First-principles data

Sc8NiGa3 (P6_3mc) by DFT (r2SCAN) => states at the Fermi level 0.47 per eV per atom